DFT results

| Compound | Space group | Case | Theory | Remark | Result |
|---|---|---|---|---|---|
| interstitial O in a stack of monoclinic HfO2(010) between TiN(001) electrodes with 7.5 more O per nm² | - | in the electrode's outer plane at interface 2, 9.4×10¹³ per cm² | PBEsol | one site in one model; the defect moves or rebonds away from this site; includes a wider rearrangement of the stack; only its sign was checked against measurements | ΔSBH for electrons (positive = increase in effective work function) -0.01 eV |
| gaseous ZnFI⁺ | - | doublet, cation of: fluoroiodozinc | ωB97X-D3(BJ) | - | harmonic vibrational frequency of mode 1 of 4 (ascending order) 86 cm^-1; harmonic vibrational frequency of mode 2 of 4 (ascending order) 92 cm^-1; harmonic vibrational frequency of mode 3 of 4 (ascending order) 205 cm^-1; harmonic vibrational frequency of mode 4 of 4 (ascending order) 733 cm^-1 |
| ruthenium aluminide | Pm-3m, no. 221 | freestanding (110) thin film (t = 0.84 nm), 4 ML, T = 300 K, I ∥ [1-10] | RPBE on rescaled r2SCAN geometries | not checked against measurements; functionals differ widely on its moments | G_ball/W (ΔEF = -0.2 eV) 10.1 G₀/nm; G_ball/W (ΔEF = -0.1 eV) 9.59 G₀/nm; G_ball/W (ΔEF = +0.1 eV) 8.46 G₀/nm; G_ball/W (ΔEF = +0.2 eV) 7.53 G₀/nm |
| non-crystalline In-Ga oxide of metal composition In:Ga = 1:2 | - | In atom (bonded to 5 O and 1 H; to 6 O without the defect; 1.87 Å from the defect) at interstitial H (charge -1; as H on metal; nearest metals Ga at 1.8 Å, In at 1.9 Å, In at 2.7 Å, Ga at 2.9 Å and Ga at 3.4 Å) | r2SCAN | such values missed their lab check, which had only other elements; a learned potential made the glass; usually not the lowest form at this charge | QCC C_Q for In-115 -135 MHz; electric field gradient asymmetry parameter 0.81 |
| amorphous SiO2 with 4.1 OH per nm² | - | reaction [C5H9O2]* + Hf(NMe2)4 → NMe2* + [C5H9O2]Hf(NMe2)3 (Hf(NMe2)4 = tetrakis(dimethylamido)hafnium) at a full inhibitor layer of pivalic acid (bound by tBuCOOH + OH* → C5H9O2* + H2O; 2.8 per nm²), less one molecule per cell,, 1.45 nm² cell | ωB97M-V//r2SCAN+rVV10 | not checked against measurements; an unconfirmed saddle; one patch of a glass that a learned potential made; the slab has a lower form | transition-state energy referenced to the reactants at infinite separation -0.06 eV; ΔE‡ (from the adsorbed state) 1.02 eV |
| intermediate in the aqueous cleavage of the Si-N bond of Si(OH)3-NHSiH3 (a cluster model of silicon nitride) by H3PO4 | - | 3 further explicit waters, etchant at 1 mol/L, associative path; at this point: adduct | B3LYP-D4/C-PCM | - | Si–N distance to the leaving group 1.979 Å |
| gas-phase protolysis Ru(EtCp)(dmpd) + HCl → Ru(EtCp)Cl + Hdmpd | - | Hdmpd: 2,4-dimethyl-1,3-pentadiene, dmpd: 2,4-dimethylpentadienyl | r2SCAN-D4//ωB97X-D3(BJ) | the same calculation in ωB97M-V missed its lab check on transition metals' reaction enthalpies | ΔHr(T = 298 K) 108.4 kJ mol⁻¹ |
| reaction Ir(C2H4)2(Cp)* + H* → Ir(C2H4)2* + CpH* on Ir(111) | - | - | harmonic transition-state theory on optB88-vdW//rev-vdW-DF2 | the same calculation in rev-vdW-DF2 missed its lab check on barriers; the path may rise further; only an estimate, as no saddle converged | log10 of the forward rate constant in site⁻¹ s⁻¹ at 200 °C and unit coverages 0.4; log10 of the forward rate constant in site⁻¹ s⁻¹ at 300 °C and unit coverages 2.6; log10 of the forward rate constant in site⁻¹ s⁻¹ at 400 °C and unit coverages 4.2; log10 of the reverse rate constant in s⁻¹ at 300 °C, per site at unit coverages -16.6 |